First-principles data

When (2,4-dimethylpentadienyl)(ethylcyclopentadienyl)ruthenium adsorbed on bare β-Mo2N(001) (coverage 0.69 per nm², intact) is calculated with r2SCAN+rVV10 (remark: partly dissociated, with a bond stretched by over 18%; the surface is metastable, as it has a lower form), the shortest Ru(adsorbate)-Mo(surface) bond length is 2.51 angstrom, the largest Ru-C bond length change upon adsorption is 2.301 angstrom, the largest Δd(C-C) on adsorption is 0.069 angstrom and the largest C-H bond length change upon adsorption is 0.025 angstrom.